compound  symmetry  case  method  remark  result
Cs2AlGaS4  C2  +2.4% biaxial strain in the (001) plane  MS2  doubtful  hole eff. mass (directional harmonic avg.) 2.564 m_0
IIn2P  No. 187  -  r2SCAN meta-GGA  doubtful: it includes the strain energy of another functional's geometry  enthalpy of formation -0.20 eV atom⁻¹
AgMgZn2  No. 225  at 8 GPa  DFT-LDA  -  average DOS within approximately ±0.2 eV of the Fermi level 0.217 states/eV per atom; ⟨vF⟩ 12.85 10⁵ m/s
ordered Zr0.5Ti0.5O2  No. 13  +1% biaxial strain in the (010) plane  rigid-ion Morse (force field)  -  cell volume per atom 13.0 Å³ per atom
ordered Fe2In0.5Al0.5B2  No. 65  -  WC  not the ground state  average DOS within approximately ±0.2 eV of the Fermi level 0.455 states/eV per atom; spin polarisation of the electronic states near the Fermi level -15.17 %; largest local magnetic moment (spin contribution) 1.351 μB
Ge4NiPt3Ti4  No. 160  -1.5% biaxial strain in the (0001) plane  r2SCAN meta-GGA  -  cell volume per atom 16.6 Å³ per atom
Fe2MnNi9  No. 65  at 3 GPa  MACE-MPA-0 (machine-learned potential)  -  cell volume per atom 11.1 Å³ per atom
rutile O2Sn  No. 136  +2.4% shear strain between [100] and [001]  AM05  -  energy relative to the unstrained structure 1.770 meV/atom; σ_shear 1.854 GPa
simple cubic Sb  -  at 2 GPa  GGA-PBEsol  -  ⟨vF⟩ 16.41 10⁵ m/s
ordered Cd0.2Zn0.8Te  No. 119  +1% uniaxial strain along [001], other dimensions held  DFT-LDA  -  mean distance to the closest neighbouring atom 2.631 Å; shortest Te–neighbor distance in the first coordination shell 2.612 Å; distance from tellurium to the furthest atom in its first coordination sphere 2.767 Å
CsSrF3  Pm-3m  -  GGA-PBEsol  -  enthalpy of formation -3.42 eV atom⁻¹
CoFe2Ni  No. 47  -  GGA-PBEsol  -  net magnetic moment μ 1.77 μ_B/atom